Computed values

a free-standing (100) film of 6 cation layers cut from non-polar orthorhombic (Pbcn) Hf0.5Zr0.5O2, indexed on a 4.9 × 5.7 × 5.2 Å cell, Hf and Zr in alternate planes, with 1 × (O replaced by NH) on each face per 30 Å² cell; one-shot HSE06 on r2SCAN+rVV10 orbitals and geometries (remark: not checked against measurements; the bare film is only metastable; it may have no barrier to the lower form; only metastable); surface functionalization energy per O replaced by NH (from the bare film, reactant NH<sub>3</sub>, byproduct H<sub>2</sub>O, negative if downhill): 1.133 eV
Pca2_1 HfO<sub>2</sub> (101) slab in vacuum (8 cation layers), polar axis along c, 3 O replaced by NH on each surface per 36 Å² cell; HSE06 on r2SCAN+rVV10 geometries (remark: not checked against measurements; includes the effect of the field from its faces' net charge; the bare film is only metastable; it may have no barrier to the lower form; only metastable); surface functionalization energy per O replaced by NH (from the bare film, reactant NH<sub>3</sub>, byproduct H<sub>2</sub>O, negative if downhill): 0.823 eV
Pca2_1 ZrO<sub>2</sub> (101) slab in vacuum (8 cation layers), polar direction c, surface excess of 1 O per 37 Å² on each side, as peroxo species; LDA on r2SCAN+rVV10 geometries (remark: not checked against measurements; includes the effect of the field from its faces' net charge; the bare film is only metastable; it may have no barrier to the lower form; only metastable); ΔE<sub>rxn</sub> for bare film + O<sub>2</sub> → surface peroxide, per O added (negative if exothermic): -0.216 eV